Calculations on Cs3BiO3 (cesium bismuth oxide) (P213, #198) with r2SCAN and r2SCAN+rVV10 yield a largest Pockels coefficient of 0.27 pm/V, a largest n3r of 1.66 pm/V, a largest n3r over the permittivity along the field of 0.20 pm/V and a refractive index of 1.84.
Calculations on SnCaO2S (P4mm, #99) (at 600 K) with r2SCAN yield a lattice thermal conductivity of 6.4 W/(m K), an isotopically pure lattice thermal conductivity of 6.5 W/(m K), a lattice thermal conductivity in 100 nm grains of 4.7 W/(m K), a lattice thermal diffusivity of 2.8 mm²/s, an isochoric heat capacity of 2.30 MJ/(m³ K) and a heat capacity weighted anharmonic linewidth percent of frequency of 3.3.
Calculations on Ag3FeF7 (silver iron fluoride) (Cmmm, #65) with r2SCAN+U (remark: has imaginary modes) yield a most imaginary phonon frequency of -53 cm-1.
Calculations on free carriers (electrons) in YHSe (P-6m2, #187) with HSE06 with spin–orbit coupling yield a Seebeck coefficient at 600 K (doping 1e+18 per cm³) of -422 μV/K, a Seebeck coefficient at 600 K (doping 1e+19 per cm³) of -230 μV/K and a Seebeck coefficient at 600 K (doping 1e+20 per cm³) of -84 μV/K.